DFT results

Task: estimate the a mean-field microkinetic model on r2SCAN+rVV10//rev-vdW-DF2 (worse than guessing on published processes) result for molybdenum thermal ALD on the Mo(110) surface by alternating MoCl5 and HCHO pulses (doses: 10 Pa for 2 s then 100 Pa for 10 s, with 5 s purges) (remark: this model missed its lab check; saturation is unsure, as dense layers rebuild the surface; no growth of Mo, with solid C favoured; that may be false, as this functional puts deposition too far uphill).
Answer: net Mo growth per cycle (300 °C) 0.00 atoms/nm² and net Mo growth per cycle (400 °C) 0.00 atoms/nm²